DFT results

compound  space group  system  theory  remark  substitution energy E_sub [eV]
YSiO  #166  Sb on the Si site, 1 in every 14 substituted  r²SCAN+SOC  doubtful: it includes the strain energy of another functional's geometry  1.16
Ga₃AlBAs₅  #44  Sn on the Al site, 1 in every 5 substituted  HSE06  doubtful: it includes the strain energy of another functional's geometry  2.04
Cd₂Hg₂Zn₃Te₇  #8  As on the Te site (site 2 of 7), 1 in every 21 substituted  PBEsol  -  1.03
β-silver gallium oxide  -  Al on the Ga site, 1 in every 8 substituted  PET-OMat-S (machine-learned potential)  -  -2.92
Ge₂Si₂C  #44  Al on the Si site (site 1 of 4), 1 in every 20 substituted  optPBE-vdW  doubtful: it includes the strain energy of another functional's geometry  0.25
Sr₂Pd₃AlSi₄  #21  Pt on the Pd site (5-fold site), 1 in every 9 substituted  r2SCAN  -  -0.77
MgNbGa2  P4/mmm  Zn substituting for Mg, 1 in 8  HSE06  -  -0.08
TaNb2MoCo8  P3m1  Rh substituting for Co (site 2 of 4), 1 in 24  r2SCAN  doubtful: it includes the strain energy of another functional's geometry  -0.18
fluorite-type CoSi2  Fm-3m  Re substituting for Si, 1 in 16  LDA  doubtful: it includes the strain energy of another functional's geometry  0.93
EuCo₂P₂  #139  Ru on the Co site, 1 in every 10 substituted  r2SCAN  doubtful: it relaxed to a cell whose proportions differ from the given one's by over 8%  -0.16
wolframite-type MgWO4  P2/c  Ge substituting for W, 1 in 8  mBEEF  doubtful: it includes the strain energy of another functional's geometry  6.09
Cs₂Ge₃Te₅  #12  Ba on the Cs site, 1 in every 6 substituted  r²SCAN+rVV10  doubtful: it includes the strain energy of another functional's geometry  -1.41
Nb₂CSSe  #156  Si on the C site, 1 in every 7 substituted  r²SCAN+D3(BJ)  -  2.23
Sr2MnPt7P3  F222  Sb substituting for P (4-fold site), 1 in 6  r2SCAN  -  1.27
MgLaPt  #129  Au on the Pt site, 1 in every 8 substituted  HSE06  doubtful: it includes the strain energy of another functional's geometry  1.02
Sb4Te3  R-3m  Ca substituting for Sb (6-fold site), 1 in 16  optB86b-vdW  doubtful: it includes the strain energy of another functional's geometry  -2.90
Cs4HClBr2  P2/m  S substituting for Br (site 2 of 2), 1 in 8  r2SCAN  -  3.06
Ti3Al7  P-1  Ga substituting for Al (site 3 of 4), 1 in 21  PET-OMAD-S (machine-learned potential)  -  -0.11
ordered AgCl₀.₇₅Br₀.₂₅  #121  Te on the Cl site (site 2 of 2), 1 in every 12 substituted  PBEsol  -  1.47
Ga3Al4PAs6  Cm  Cd substituting for Ga (next to 2 As and 2 P), 1 in 6  LDA  doubtful: it includes the strain energy of another functional's geometry  1.24
Sc5In2Al  Fmmm  Si substituting for Al, 1 in 4  r²SCAN+D3(BJ)+SOC  doubtful: it includes the strain energy of another functional's geometry  -0.36
HfRu₂FeC  #10  Zr on the Hf site, 1 in every 6 substituted  PBEsol  -  0.13
Ba₄Ta₂O₉  #176  Rb on the Ba site (site 3 of 3), 1 in every 8 substituted  SevenNet-l3i5 (machine-learned potential)  -  3.12
NbRh  P4/mmm  Pt substituting for Rh, 1 in 16  HSE06  -  -0.61